| Compound | System | Theory | Remark | Result |
|---|---|---|---|---|
| one added water molecule (whole or as two hydroxyls) in amorphous In2O3 | charge 0, as two hydroxyls, with O bonded to In at 2.15 Å, In at 2.17 Å, In at 2.19 Å, and O bonded to In at 2.14 Å, In at 2.17 Å | r2SCAN | a learned potential made the glass | highest harmonic wavenumber of the defect's atoms, with the host held 3424 cm-1; mean Bader charge of that O -1.29 e |
| one F atom replacing one O atom in amorphous In-Ga oxide (In:Ga atomic ratio 3:1) | charge -1, as a fluoride ion, with two electrons trapped near it, with F bonded to In at 2.10 Å, In at 2.18 Å | r2SCAN | a learned potential made the glass; in a larger cell the conduction band may take its electrons | highest harmonic wavenumber of the defect's atoms, with the host held 427 cm-1; Bader charge of that F -0.81 e |
| N_O in amorphous In-Ga-Zn-O (In:Ga:Zn = 2:1:2) | charge -1, as a nitride ion, with N bonded to Ga at 1.82 Å, Zn at 1.94 Å, In at 2.08 Å | r2SCAN | a learned potential made the glass | highest harmonic wavenumber of the defect's atoms, with the host held 715 cm-1; Bader charge of that N -1.53 e |
| N_O in amorphous In-Ga-Zn-O (In:Ga:Zn = 1:1:2) | charge -1, as a nitride ion, with N bonded to Zn at 1.88 Å, Zn at 1.94 Å, Zn at 2.01 Å, In at 2.05 Å | r2SCAN | a learned potential made the glass | highest harmonic wavenumber of the defect's atoms, with the host held 645 cm-1; Bader charge of that N -1.48 e |
| O-site Cl dopant in a-InGaZnO<sub>4</sub> | charge +1, as a chloride ion, with Cl bonded to Zn at 2.29 Å, In at 2.67 Å, In at 2.75 Å | r2SCAN | a learned potential made the glass | highest harmonic wavenumber of the defect's atoms, with the host held 283 cm-1; Bader charge of that Cl -0.65 e |
| N on O's site in amorphous In-Ga-Zn oxide (In:Ga:Zn = 2:1:3) | charge -1, as a nitride ion, with N bonded to Ga at 1.87 Å, Zn at 1.93 Å, Zn at 1.94 Å, Zn at 1.97 Å | r2SCAN | a learned potential made the glass | highest harmonic wavenumber of the defect's atoms, with the host held 676 cm-1; Bader charge of that N -1.56 e |
| single H2O inserted into amorphous In-Ga-Zn oxide (4:2:3 cation ratio) as an intact molecule or an OH pair | charge 0, as two hydroxyls, with O bonded to In at 2.19 Å, In at 2.19 Å, Ga at 2.29 Å, and O bonded to In at 2.13 Å, In at 2.16 Å | r2SCAN | a learned potential made the glass | highest harmonic wavenumber of the defect's atoms, with the host held 3435 cm-1; mean Bader charge of that O -1.30 e |
| N_O in amorphous In-Ga-Zn-O (In:Ga:Zn = 4:1:1) | charge -1, as a nitride ion, with N bonded to Ga at 1.89 Å, Zn at 2.03 Å, In at 2.18 Å, In at 2.23 Å | r2SCAN | a learned potential made the glass | highest harmonic wavenumber of the defect's atoms, with the host held 609 cm-1; Bader charge of that N -1.60 e |
| interstitial F in amorphous In-Ga-Zn-O with an In:Ga:Zn atomic ratio of 1:1:4 | charge -1, as a fluoride ion, with F bonded to Zn at 1.96 Å, Zn at 2.03 Å | r2SCAN | a learned potential made the glass | highest harmonic wavenumber of the defect's atoms, with the host held 345 cm-1; Bader charge of that F -0.79 e |
| one added water molecule (whole or as two hydroxyls) in amorphous In-Ga-Zn oxide (In:Ga:Zn = 10:1:1) | charge 0, as two hydroxyls, with O bonded to In at 2.12 Å, In at 2.14 Å, and O bonded to In at 2.12 Å, In at 2.18 Å | r2SCAN | a learned potential made the glass | highest harmonic wavenumber of the defect's atoms, with the host held 3504 cm-1; mean Bader charge of that O -1.27 e |
| interstitial F in amorphous In-Ga-Zn-O with an In:Ga:Zn atomic ratio of 5:1:6 | charge -1, as a fluoride ion, with F bonded to Ga at 1.89 Å, Zn at 2.04 Å, In at 2.51 Å | r2SCAN | a learned potential made the glass | highest harmonic wavenumber of the defect's atoms, with the host held 514 cm-1; Bader charge of that F -0.80 e |
| one F atom replacing one O atom in amorphous In-Zn oxide (In:Zn atomic ratio 2:1) | charge +1, as a fluoride ion, with F bonded to Zn at 2.13 Å, In at 2.22 Å, Zn at 2.36 Å, In at 2.47 Å | r2SCAN | a learned potential made the glass | highest harmonic wavenumber of the defect's atoms, with the host held 346 cm-1; Bader charge of that F -0.81 e |